Computed values

DFT-PBE predicts that the (110) surface of B1 LaSe (d_slab = 6.3 Å) (remark: doubtful: it includes the strain energy of another functional's geometry) has a surface energy γ of 0.8 J/m². vdW-DF-C09 gives the (11-20) surface of MoSi3C4 [P3m1] (d_slab = 7.8 Å) (remark: doubtful: it includes the strain energy of another functional's geometry) a surface energy γ of 2.8 J/m². DFT-r2SCAN gives the (11-20) surface of InGaPAs [P3m1] (d_slab = 8.1 Å) (remark: doubtful: it includes the strain energy of another functional's geometry) a surface energy γ of 0.5 J/m². DFT-PBE gives the (11-20) surface of NbTiN2 [P3m1] (4.8 Å film) a surface energy γ of 1.3 J/m². SevenNet-0+D3(BJ) (machine-learned potential) predicts that the (110) surface of stishovite (SiO2) [P42/mnm] (5.9 Å film) has a surface energy γ of 1.4 J/m². Measurements on SiO2 (amorphous) find a mean surface energy of 0.259 J/m² (296 K, surface in air, HF solution calorimetry). rigid-ion Morse (force field) predicts that the (110) surface of MgZn4O5 [I4/mmm] (d_slab = 6.4 Å) has a surface energy γ of 1.0 J/m². DFT-PBE predicts that the (11-20) surface of WC-type MoN [P-6m2] (8.6 Å film) has a surface energy γ of 1.8 J/m². r²SCAN+rVV10 predicts that the (110) surface of Pt [Fm-3m] (9.7 Å film) (remark: doubtful: it includes the strain energy of another functional's geometry) has a surface energy γ of 2.5 J/m². Experimentally, Pt (Fm-3m) has a mean surface energy of 2.28 J/m² (solid at melting point). PBE+D3(BJ) predicts that the (100) surface of GaIn2NAs2 [I-4m2] (d_slab = 6.0 Å) (remark: doubtful: it includes the strain energy of another functional's geometry) has a surface energy γ of 0.9 J/m². SevenNet-l3i5 (machine-learned potential) gives the (001) surface of YNbO4 [P2/c] (d_slab = 5.3 Å) a surface energy γ of 0.7 J/m². revPBE predicts that the (11-20) surface of Zn2STe [P3m1] (8.1 Å film) has a surface energy γ of 0.1 J/m². MACE-MPA-0 (machine-learned potential) predicts that the (100) surface of HfO2 [P42/nmc] (7.2 Å film) has a surface energy γ of 1.0 J/m². DFT-r2SCAN gives the (11-20) surface of Ga5P3As2 [R3m] (4.0 Å film) a surface energy γ of 0.6 J/m². DFT-r2SCAN gives the (10-10) surface of NiAs-type SnCu (d_slab = 10.7 Å) a surface energy γ of 0.9 J/m². DFT-PBEsol gives the (001) surface of IrO2 [P42/mnm] (9.5 Å film) a surface energy γ of 2.7 J/m². DFT-r2SCAN predicts that the (101) surface of tetragonal PtO (d_slab = 5.3 Å) has a surface energy γ of 1.0 J/m². PET-OMAD-S (machine-learned potential) predicts that the (100) surface of Ruddlesden–Popper LiLaTiO4 (d_slab = 7.5 Å) has a surface energy γ of 0.7 J/m². DFT-PBE gives the (010) surface of WMo [Imma] (d_slab = 8.9 Å) (remark: doubtful: it includes the strain energy of another functional's geometry) a surface energy γ of 3.0 J/m². DFT (LDA) predicts that the (11-20) surface of NiCuAl3 [P3m1] (d_slab = 6.1 Å) (remark: doubtful: it includes the strain energy of another functional's geometry) has a surface energy γ of 1.6 J/m². PW91 gives the (001) surface of rock-salt CaTe [Fm-3m] (d_slab = 15.7 Å) (remark: doubtful: it includes the strain energy of another functional's geometry) a surface energy γ of 0.3 J/m². DFT-PBEsol gives the (0001) surface of hexagonal Gd2O3 [P-3m1] (d_slab = 17.5 Å) a surface energy γ of 0.9 J/m². DFT-PBEsol predicts that the (100) surface of Co2ZrSi2 [I4/mmm] (5.6 Å film) has a surface energy γ of 2.9 J/m². DFT-r2SCAN predicts that the (111) surface of LuGa3 [Pm-3m] (4.8 Å film) has a surface energy γ of 1.0 J/m². PBE+D3 gives the (11-20) surface of InGaPSb [R3m] (6.4 Å film) (remark: doubtful: it includes the strain energy of another functional's geometry) a surface energy γ of 0.5 J/m².